{"compound": "trigonal ScTaP2", "space_group": "P-3m1", "system": "ε_biax = +1% in the (0001) plane", "method": "PET-MAD-S 1.6 (machine-learned potential)", "cell volume per atom [Å3/atom]": 18}